DFT results

gaseous FeI2 (name: iron diiodide) was studied in ωB97M-V//ωB97X-D3(BJ), where its Fe 3d character of the vertically ionized orbital equals 100 % and its rms radius of the hole orbital for vertical ionization equals 0.8 angstrom.
Within ωB97M-V//ωB97X-D3(BJ), gaseous Fe(CO)5 (name: pentacarbonyliron) is found to have a Fe 3d character of the vertically ionized orbital of 60 %, a C 2p character of the vertically ionized orbital of 19 %, an O 2p character of the vertically ionized orbital of 15 % and an rms radius of the hole orbital for vertical ionization of 1.5 angstrom.
Within ωB97M-V//ωB97X-D3(BJ), gaseous FeF(CO)4 (name: tetracarbonylfluoroiron) is found to have a Fe 3d character of the vertically ionized orbital of 67 %, a C 2p character of the vertically ionized orbital of 10 %, a C 2s character of the vertically ionized orbital of 9 %, a F 2p character of the vertically ionized orbital of 5 %, an O 2p character of the vertically ionized orbital of 5 % and an rms radius of the hole orbital for vertical ionization of 1.3 angstrom.
Within ωB97M-V//ωB97X-D3(BJ), gaseous Fe(OH)2 (name: dihydroxoiron) is found to have a Fe 3d character of the vertically ionized orbital of 100 % and an rms radius of the hole orbital for vertical ionization of 0.8 angstrom.
Within ωB97M-V//ωB97X-D3(BJ), gaseous Fe(C2H4)(CO)4 (name: tetracarbonyl(ethylene)iron) is found to have a Fe 3d character of the vertically ionized orbital of 56 %, a C 2p character of the vertically ionized orbital of 29 %, an O 2p character of the vertically ionized orbital of 9 % and an rms radius of the hole orbital for vertical ionization of 1.6 angstrom.
Within ωB97M-V//ωB97X-D3(BJ), gaseous Fe(CO)4(OH2) (name: aquatetracarbonyliron) is found to have a Fe 3d character of the vertically ionized orbital of 60 %, a C 2p character of the vertically ionized orbital of 19 %, an O 2p character of the vertically ionized orbital of 13 %, a C 2s character of the vertically ionized orbital of 4 % and an rms radius of the hole orbital for vertical ionization of 1.5 angstrom.
gaseous FeF(CO)2 (name: dicarbonylfluoroiron) was studied in ωB97M-V//ωB97X-D3(BJ) (remark: a ground state's spin is unsure), where its Fe 3d character of the vertically ionized orbital equals 54 %, its C 2p character of the vertically ionized orbital equals 21 %, its O 2p character of the vertically ionized orbital equals 13 %, its F 2p character of the vertically ionized orbital equals 5 %, its residual weight of the vertically ionized orbital after projecting out the occupied free-atom shells equals 4 % and its rms radius of the hole orbital for vertical ionization equals 1.6 angstrom.
Within ωB97M-V//ωB97X-D3(BJ), gaseous FeH2(CO)2 (name: dicarbonyldihydridoiron) is found to have a Fe 3d character of the vertically ionized orbital of 84 %, an O 2p character of the vertically ionized orbital of 8 %, a C 2p character of the vertically ionized orbital of 7 % and an rms radius of the hole orbital for vertical ionization of 1.2 angstrom.
Within ωB97M-V//ωB97X-D3(BJ), gaseous Fe(CO)3(OH2) (name: aquatricarbonyliron) is found to have a Fe 3d character of the vertically ionized orbital of 59 %, a C 2p character of the vertically ionized orbital of 20 %, an O 2p character of the vertically ionized orbital of 16 % and an rms radius of the hole orbital for vertical ionization of 1.6 angstrom.